| Crystal | System | Theory | Remark | Smallest bonded Si–Ni distance [Å] | Distance from Si to its farthest bonded Ni neighbor [Å] | Surface–adsorbate Si–In bond length [Å] |
|---|---|---|---|---|---|---|
| pristine (010) facet of Pnma NiSi (smallest lattice constant b) | surface Si atom (bonded to 4 Ni, and to In of the adsorbate; level with the adsorbate-free surface's top heavy atom; one of 2 alike) beside reacted InMe3 (split into CH3In (on Ni and Si) and 2 × CH3 (on Si)), coverage 0.89 per nm² | r²SCAN+rVV10 | the thin slab distorts; the surface is metastable, as it has a lower form; other products may be lower | 2.27 | 2.44 | 2.70 |